Simulation summary

Q: What does HSE12s give for NaNiO2 (P21/c)?
A: The theoretical VBM–CBM gap is 2.5 eV.

Q: What does HSE06 give for ordered In0.25Al0.75Sb (Pmm2) (+0.8% [100] uniaxial strain)?
A: The theoretical VBM–CBM gap is 1.4 eV.